Calculated properties

| Crystal | Symmetry | Functional | Result |
|---|---|---|---|
| Co5Al | Cmmm, #65 | r2SCAN | nearest-neighbour spacing d(Co–Co) 2.42 Å; Co–Al nearest-neighbor distance 2.53 Å |
| MnTeSe | P3m1, #156 | r2SCAN+rVV10 | Mn–Se nearest-neighbor distance 2.51 Å; Mn–Te nearest-neighbor distance 2.70 Å |
| V7Ge | Pm-3 | r2SCAN | nearest-neighbour spacing d(V–V) 2.31 Å; V–Ge nearest-neighbor distance 2.66 Å |
| Rb7Th2P6Se21 | P-1 | r2SCAN+rVV10 | P–Se nearest-neighbor distance 2.13 Å; Th–Se nearest-neighbor distance 2.94 Å; Rb–Se nearest-neighbor distance 3.33 Å |
| TbYO2(OH)2 | Pm | r2SCAN | O–H nearest-neighbor distance 0.96 Å; Y–O nearest-neighbor distance 2.27 Å; Tb–O nearest-neighbor distance 2.28 Å |
| BaRhIrGa2 | P4/nmm, #129 | r2SCAN | Rh–Ga nearest-neighbor distance 2.52 Å; Ir–Ga nearest-neighbor distance 2.55 Å; Ba–Rh nearest-neighbor distance 3.32 Å |
| HfZrFeRu | F-43m, #216 | r2SCAN | Hf–Fe nearest-neighbor distance 2.78 Å; Hf–Ru nearest-neighbor distance 2.78 Å; Zr–Fe nearest-neighbor distance 2.78 Å |
| Cu2O(SeO3) | P213 | r2SCAN+U | Se–O nearest-neighbor distance 1.71 Å; Cu–O nearest-neighbor distance 1.91 Å |